gaseous GaF3(SMe2) (name: (dimethyl sulfide)trifluorogallium) was studied in ωB97M-V//ωB97X-D3(BJ), where its weight of S-centered 3p orbitals in the fragmented anion's excess-electron orbital equals 88 %, its weight of H-centered 1s orbitals in the fragmented anion's excess-electron orbital equals 5 % and its spatial extent (rms radius) of the excess-electron orbital in the fragmented anion equals 1.5 Å. Within DFT-r2SCAN, a Ga atom (bonded to 4 O; 3.53 Å from the defect) at an O vacancy holding one H (charge +1; as H on metal; the missing O was bonded to 1 In and 2 Ga; nearest metals Ga at 2.0 Å, In at 2.0 Å, Ga at 2.4 Å, Ga at 3.5 Å and Zn at 3.5 Å) in amorphous In-Ga-Zn oxide (In:Ga:Zn = 2:3:1) (remark: such values missed their lab check; a learned potential made the glass) is found to have a ⁷¹Ga quadrupole coupling C_Q (eQV_zz/h) of 9.2 MHz and an electric field gradient asymmetry parameter of 0.12.